DFT results

[r2SCAN] BaInTaO5 (C2/c): tantalum 5d occupation number per atom = 2.3, VBM-referenced center of mass of the occupied Ta 5d partial DOS = -3.34 eV, oxygen 2p occupation number per atom = 5.0, VBM-referenced center of mass of the occupied O 2p partial DOS = -1.92 eV